Calculated properties

Crystal & Space group & System & Method & ΔM_tot per vacancy [μB] \\
\hline
GaGeTe & R-3m & neutral Te vacancy & r2SCAN+rVV10 & 0.00 \\